First-principles data

## α-cristobalite SiO2(101) slab bearing 4.9 single silanols (≡Si-OH) per square nanometer of surface, band of the Si-O stretch of OH bonded to Hf and Si (mixed with the torsion of OH bonded to Si; 2 modes per cell) at the reacting site before the step Hf-O-H* + SiCl4 → Hf-O-SiCl3* + HCl (earlier: HfCl4 binds at O-H and loses Cl as HCl, then H2O replaces the grafted group's Cl with OH, releasing HCl (three times)), lateral cell size 1.6 nm²
GGA-PBEsol results
remark: not checked against measurements
IR intensity per cell with the field normal to the surface: 55 km/mol

## cubic (zinc-blende) ZnS(110) with H2S adsorbed two-thirds molecularly and one-third dissociatively as SH and H, at one molecule per surface Zn site, band of the S-H stretch of hydrogen-bonded SH2 bonded to Zn (the higher in wavenumber of 2 such; one mode per cell), lateral cell size 1.2 nm²
rev-vdW-DF2 results
remark: not checked against measurements
IR intensity per cell with the field normal to the surface: 36 km/mol

## clean β-Si3N4(0001) slab, band of the Si-N stretch of N bonded to two C and Si (mixed with the symmetric N-C stretch of CH3 bonded to N; one mode per cell) at the reacting site after the step SiMe3(NMe2) → SiMe3* + NMe2*, lateral cell size 1.5 nm²
GGA-PBEsol results
remark: not checked against measurements; the product may have lower forms
IR intensity per cell with the field normal to the surface: 3.1 km/mol

## pristine Ir(111) slab, band of the C-H stretch of CH3 bonded to N (mixed with the antisymmetric C-H stretch of CH3 bonded to N; the higher in wavenumber of 2 such; 3 modes per cell) at the reacting site after the step Ti(NMe2)4 → Ti(NMe2)3* + NMe2*, lateral cell size 1.0 nm²
GGA-PBEsol results
remark: not checked against measurements; the product may have lower forms
IR intensity per cell with the field normal to the surface: 29 km/mol

## pristine Mo(110) slab, band of the skeletal bend at C bonded to two C, Mo and N (mixed with the Mo-C stretch of C bonded to two C, Mo and N; the highest in wavenumber of 3 such; one mode per cell) at the reacting site after the step aniline → NHPh* + H* (aniline dissociates at a bond to H), lateral cell size 1.1 nm²
GGA-PBEsol results
remark: not checked against measurements; the product may have lower forms
IR intensity per cell with the field normal to the surface: 0.2 km/mol

## clean, adatom-reconstructed silicon(111)-2×2 surface, band of the antisymmetric As-H stretch of AsH2 bonded to Si (one mode per cell) at the reacting site after the step AsH3(g) → AsH2* + H* (at an adatom and the nearest rest atom (bare Si and bare Si)), lateral cell size 1.5 nm²
r2SCAN+rVV10 results
remark: not checked against measurements; the product may have lower forms
IR intensity per cell with the field normal to the surface: 0.0 km/mol

## amorphous InGaZnO4 with 6.9 OH/nm², band of the torsion of OH bonded to Ga (one mode per cell) at the reacting site before the step O-H* + SiH3(NiPr2) → O-SiH3* + HNiPr2, lateral cell size 1.2 nm²
GGA-PBEsol results
remark: not checked against measurements; one small patch, and a learned potential made the glass
IR intensity per cell with the field normal to the surface: 15 km/mol

## pristine Cu(100) slab, band of the umbrella of CH3 bonded to N (mixed with the antisymmetric deformation of CH3 bonded to Si; 2 modes per cell) at the reacting site after the step SiMe3(NMe2) → SiMe3* + NMe2*, lateral cell size 1.0 nm²
rev-vdW-DF2 results
remark: not checked against measurements; the product may have lower forms
IR intensity per cell with the field normal to the surface: 0.1 km/mol

## Si0.5Ge0.5(100) with OH on the Si atom and H on the Ge atom of every dimer, alternating sides along the row, band of the Ge-H stretch of GeH bonded to Ge and two Si (one mode per cell) at the reacting site after the step O-H* + SiMe3(NMe2) → O-SiMe3* + HNMe2, lateral cell size 1.2 nm²
rev-vdW-DF2 results
remark: not checked against measurements; one random arrangement of the alloy; the product may have lower forms
IR intensity per cell with the field normal to the surface: 26 km/mol

## clean Ge(100)-p(2×2) with buckled dimers, band of the skeletal bend at Ge bonded to three Ge and N (mixed with the motion of the slab's own bonds; torsion of CH3 bonded to N; one mode per cell) at the reacting site after the step SiMe3(NMe2) → SiMe3* + NMe2*, lateral cell size 1.3 nm²
r2SCAN+rVV10 results
remark: not checked against measurements; the product may have lower forms
IR intensity per cell with the field normal to the surface: 0.0 km/mol

## hydroxylated α-Al2O3(0001) with terminal and bridging OH densities of 5.1 and 5.1 nm⁻², band of the bend of OH bonded to Al (one mode per cell), lateral cell size 1.4 nm²
GGA-PBEsol results
remark: not checked against measurements; rough, from few k-points
total in-plane IR intensity per cell (both components added): 590 km/mol

## (2×2)-O/Ru(0001), 0.25 ML in hcp hollow sites, band of the wag of CH2 bonded to C and two Ru (mixed with the rock of CH3 bonded to C; one mode per cell) at the reacting site after the step ZnEt2 → ZnEt* + Et*, lateral cell size 1.0 nm²
rev-vdW-DF2 results
remark: not checked against measurements; the product may have lower forms
IR intensity per cell with the field normal to the surface: 0.0 km/mol

## AlN(10-10) passivated with one OH group on every outermost Al and one H atom on every outermost N, band of the Al-O stretch of O bonded to Al and Hf (mixed with the Hf-O stretch of O bonded to Al and Hf; one mode per cell) at the reacting site after the step O-H* + Hf(NMe2)4 → O-Hf(NMe2)3* + HNMe2, lateral cell size 0.9 nm²
GGA-PBEsol results
remark: not checked against measurements; the product may have lower forms
IR intensity per cell with the field normal to the surface: 170 km/mol

## hydroxylated bixbyite-type Y2O3(111) (3.1 bridging OH nm⁻²), band of the bend of OH bonded to three Y (the higher in wavenumber of 2 such; one mode per cell) at the reacting site after the step O-H* + MoO2Cl2 → O-MoO2Cl* + HCl, lateral cell size 1.9 nm²
GGA-PBEsol results
remark: not checked against measurements; the product may have lower forms
IR intensity per cell with the field normal to the surface: 1.5 km/mol

## clean GaN(10-10), band of the symmetric Ga-N stretch of N bonded to three Ga and Hf (mixed with the skeletal bend at Ga bonded to four N; 2 modes per cell) at the reacting site after the step Hf(NMe2)4 → Hf(NMe2)3* + NMe2*, lateral cell size 1.0 nm²
rev-vdW-DF2 results
remark: not checked against measurements; the product may have lower forms
IR intensity per cell with the field normal to the surface: 1.2 km/mol

## ZrO2(001) (monoclinic, hydroxylated, 7.5 bridging OH/nm²), band of the bend of OH bonded to two Zr (mixed with the antisymmetric Zr-O stretch of OH bonded to two Zr; the 3rd highest in wavenumber of 4 such; 4 modes per cell), lateral cell size 1.1 nm²
rev-vdW-DF2 results
remark: not checked against measurements; less sure, as it couples to atoms that were held
IR intensity per cell with the field normal to the surface: 88 km/mol